Calculated properties

HSE06 gives a neutral Bi antisite on the Ca site (site 2 of 2) in tetragonal calcium bismuth antimonide Ca$_8$BiSb$_5$ [I$\bar{4}$] (28-atom cell) a near-Fermi-level density of states (DOS, window half-width ≈ 0.4 eV) of 0.475 states/eV per atom.